{"formula": "monoclinic Hf2ZrTiO8", "sg": "Cm", "case": "+3% [001] uniaxial strain", "xc": "DFT-PBEsol", "lattice constant a [Å]": 10.93, "lattice constant b [Å]": 3.928, "lattice constant c [Å]": 8.083, "density [g/cm³]": 6.435, "mean distance to the nearest neighbour [Å]": 2.010, "shortest distance from Ti to its first shell of neighbours [Å]": 1.949}
{"formula": "n = 2 Ruddlesden–Popper Sr3Ti2O7", "case": "(001) in-plane biaxial strain of +2%", "xc": "DFT-PBE", "lattice constant a [Å]": 4.013, "lattice constant c [Å]": 20.20, "density [g/cm³]": 4.803, "mean distance to the nearest neighbour [Å]": 2.127, "shortest distance from O to its first shell of neighbours [Å]": 1.939, "longest distance from O to its first shell of neighbours [Å]": 2.007, "experiment": "unstrained Sr3Ti2O7 (Ruddlesden-Popper n=2, I4/mmm): a = 3.899, c = 20.308 Å"}
{"formula": "PtNi3Si4", "sg": "R3", "xc": "DFT (LDA)", "lattice constant a [Å]": 6.470, "lattice constant c [Å]": 7.832, "density [g/cm³]": 8.484, "mean distance to the nearest neighbour [Å]": 2.345, "shortest distance from Ni to its first shell of neighbours [Å]": 2.323, "longest distance from Ni to its first shell of neighbours [Å]": 2.890}
{"formula": "D022 niobium trialuminide", "xc": "DFT-PBEsol", "lattice constant a [Å]": 3.823, "lattice constant c [Å]": 8.568, "density [g/cm³]": 4.611, "mean distance to the nearest neighbour [Å]": 2.703, "experiment": "a = 3.845, c = 8.601 Å (D0_22); NbAl3 (DO22, I4/mmm): density = 4.5 g/cm³ (approximate)"}